Computed values

With CCSD(T)//ωB97X-D3(BJ), we obtain for the gas-phase EI fragmentation TiCl₂(NH₂) + e⁻ → [TiCl(NH₂)]⁺ + Cl + 2e⁻ (remark: not checked against measurements) a thermochemical threshold energy at 0 K of 12.12 eV.
With r²SCAN-D4//ωB97X-D3(BJ), we obtain for the gas-phase ion-pair formation e⁻ + ScCl2(OMe) → ScCl2⁻ + OCH3⁺ (rearranged) + e⁻ (remark: not checked against measurements) a thermochemical threshold energy at 0 K of 10.99 eV.